Simulation summary

Formula & Case & Method & Remark & Result \\
\hline
amorphous In-Ga oxide (In:Ga = 2:1) & O atom (neighbours Ga at 1.89 Å (which has 4 O), Ga at 1.93 Å (4 O), In at 2.17 Å (5 O), In at 2.56 Å (5 O); 1.69 Å from the defect) at an O vacancy (charge +2; the missing O was bonded to 3 In and 1 Ga; nearest metals In at 2.1 Å, Ga at 2.1 Å, In at 2.4 Å, In at 2.7 Å and Ga at 3.1 Å) & HSE06 ΔSCF on r2SCAN geometries & not checked against measurements; a learned potential made the glass; without the cell's charged background, about 0.2 eV higher per unit of positive charge & core-level O 1s binding-energy shift (relative to its element's mean in the defect-free film) 1.31 eV \\
amorphous indium gallium zinc oxide with an atomic ratio of In:Ga:Zn = 2:1:1 & O atom (neighbours Ga at 1.83 Å (which has 4 O), Zn at 1.92 Å (4 O), Zn at 1.98 Å (3 O); 2.83 Å from the defect) at interstitial H (charge -1; as H on metal; nearest metals Zn at 1.6 Å, In at 2.0 Å, In at 2.4 Å, Zn at 2.8 Å and Ga at 3.7 Å) & r2SCAN ΔSCF & not checked against measurements; a learned potential made the glass; usually not the lowest form at this charge; includes a lasting rearrangement of the glass; without the cell's charged background, about 0.2 eV higher per unit of positive charge & core-level O 1s binding-energy shift (relative to its element's mean in the defect-free film) -0.36 eV \\
bare NiSi(010), in the setting Pnma, whose b is the shortest axis & O atom (bonded to H and C, and to Si of the surface) of intact adsorbed EtOH, coverage 0.89 per nm² & r2SCAN ΔSCF on r2SCAN+rVV10 geometries & not checked against measurements; the thin slab distorts; the surface is metastable, as it has a lower form & core-level O 1s binding-energy shift (relative to O bonded to H and C in gaseous EtOH, after adding the adsorbate-free surface's work function) -0.16 eV; initial-state part of the O 1s shift (relative to O bonded to H and C in gaseous EtOH, after adding the adsorbate-free surface's work function) 3.38 eV; final-state (screening) part of the O 1s shift (relative to O bonded to H and C in gaseous EtOH, after adding the adsorbate-free surface's work function) -3.54 eV \\
InGaZnO4 with an amorphous structure & O atom (neighbours Ga at 1.82 Å (which has 4 O), Zn at 1.90 Å (4 O), Zn at 2.05 Å (4 O); 2.6 Å from the defect) at interstitial H (charge -1; as H on metal; nearest metals In at 1.8 Å, In at 1.9 Å, Ga at 3.1 Å, Ga at 3.2 Å and Zn at 3.4 Å) & LAK ΔSCF on r2SCAN geometries & not checked against measurements; a learned potential made the glass; usually not the lowest form at this charge; includes a lasting rearrangement of the glass; without the cell's charged background, about 0.2 eV higher per unit of positive charge & core-level O 1s binding-energy shift (relative to its element's mean in the defect-free film) -0.13 eV \\
monoclinic ZrO2(-111) hydroxylated to 4.5 bridged OH groups/nm² & O atom (in Cl2HHfO; bonded to H and Hf, and to Zr of the surface) of the adsorbed product of the step O-HfCl3* + H2O → O-HfCl2(OH)* + HCl (earlier: HfCl4 binds at O-H and loses Cl as HCl), coverage 0.75 per nm² & r2SCAN ΔSCF on r2SCAN+rVV10 geometries & not checked against measurements; the product may have lower forms & core-level O 1s binding-energy shift (relative to O bonded to 2 H in gaseous H2O) -3.95 eV; initial-state part of the O 1s shift (relative to O bonded to 2 H in gaseous H2O) -0.56 eV; final-state (screening) part of the O 1s shift (relative to O bonded to 2 H in gaseous H2O) -3.39 eV \\
amorphous indium gallium zinc oxide with an atomic ratio of In:Ga:Zn = 4:1:1 & O atom (neighbours In at 2.03 Å (which has 4 O), In at 2.14 Å (4 O), In at 2.17 Å (6 O); 2.0 Å from the defect) at an O vacancy (charge +2; the missing O was bonded to 4 In; nearest metals In at 2.2 Å, In at 2.2 Å, In at 2.7 Å, In at 3.4 Å and In at 3.7 Å) & HSE06 ΔSCF on r2SCAN geometries & not checked against measurements; a learned potential made the glass; includes a lasting rearrangement of the glass; without the cell's charged background, about 0.2 eV higher per unit of positive charge & core-level O 1s binding-energy shift (relative to its element's mean in the defect-free film) 0.24 eV \\
orthorhombic Hf0.5Zr0.5O2(100) film on an amorphous SiO2 substrate & O atom (bonded to 1 Si at 1.61 Å, 1 Zr at 2.07 Å and 1 Hf at 2.46 Å; 0.5 Å from the defect's centre; 0.1 Å into the orthorhombic Hf0.5Zr0.5O2 from the interface) at an O vacancy (charge +2; 0.3 Å into the orthorhombic Hf0.5Zr0.5O2 from the interface) in a stack & HSE06 ΔSCF & atoms' shifts narrowly missed their lab check; one small model of the interface; the alloy is an ordered stand-in; includes a wider rearrangement of the stack; atoms move off their sites; the defect has rebonded away from its first site; not converged with the cell's size & core-level O 1s binding-energy shift (relative to the mean line inside the orthorhombic Hf0.5Zr0.5O2 without the defect) 1.66 eV \\
Al-doped HfO2/SiO2 on Si(001) & O atom (bonded to 1 Si at 1.63 Å and 2 Hf at 2.20 to 2.24 Å; 0.6 Å into the amorphous SiO2 from the SiO2/HfO2 interface nearest the channel's lower face) in a stack & HSE06 ΔSCF & atoms' shifts narrowly missed their lab check; one small model of the interface & core-level O 1s binding-energy shift (relative to the mean line inside the amorphous SiO2 on the channel's upper face) -0.28 eV \\
amorphous HfO2/amorphous InGaZn4O7 heterostructure & O atom (bonded to 4 Hf at 2.05 to 2.63 Å; 1.7 Å into the amorphous HfO2 from the interface) in a stack & r2SCAN ΔSCF on HSE06 geometries & atoms' shifts narrowly missed their lab check; one small model of the interface; includes this model's interface dipole & core-level O 1s binding-energy shift (relative to the mean line inside the amorphous InGaZn4O7) -0.14 eV \\
amorphous indium gallium zinc oxide with an atomic ratio of In:Ga:Zn = 5:1:6 & O atom (neighbours Zn at 1.87 Å (which has 4 O), Zn at 1.87 Å (4 O), Zn at 1.93 Å (4 O)), defect-free, quenched sample 3 & HSE06 ΔSCF on r2SCAN geometries & not checked against measurements; a learned potential made the glass & core-level O 1s binding-energy shift (relative to its element's mean in the defect-free film) -0.71 eV \\
(101) surface of α-cristobalite SiO2 with a single-silanol density of 4.9 nm⁻² & O atom (in C3H11HfO6Ti; bonded to Ti and Hf; accepting an H bond from O) of the adsorbed product of the step Hf-O-H* + Ti(OMe)4 → Hf-O-Ti(OMe)3* + MeOH (earlier: HfCl4 binds at O-H and loses Cl as HCl, then H2O replaces the grafted group's Cl with OH, releasing HCl (three times)), coverage 0.61 per nm² & HSE06 ΔSCF on r2SCAN+rVV10 geometries & not checked against measurements; the product may have lower forms & core-level O 1s binding-energy shift (relative to O bonded to C and Ti in gaseous Ti(OMe)4) -0.75 eV \\
amorphous ZrO2/amorphous Al2O3 heterostructure & O atom (bonded to 4 Zr at 2.02 to 2.82 Å; 5.7 Å into the amorphous ZrO2 from the interface) in a stack & r2SCAN ΔSCF on HSE06 geometries & atoms' shifts narrowly missed their lab check; one small model of the interface & core-level O 1s binding-energy shift (relative to the mean line inside the amorphous ZrO2) -0.26 eV \\